We ran DFT-PBE on InCuTe2 [I-42d] (+0.75% biaxial strain in the (110) plane) and found that its out-of-plane strain normal to (110) is -0.550 %.
When ZrHf3N4 [I4/mmm] (+2.4% biaxial strain in the (110) plane) is calculated with DFT-PBE, the out-of-plane strain normal to (110) is -1.610 %.
When tetragonal perovskite TiBaO3 (-1% biaxial strain in the (110) plane) is calculated with DFT-PBEsol, the out-of-plane strain normal to (110) is 0.549 %.
We ran DFT-PBE on Ruddlesden-Popper Sr3Fe2O6 [I4/mmm] (+1.2% biaxial strain in the (110) plane) and found that its out-of-plane strain normal to (110) is -0.582 %.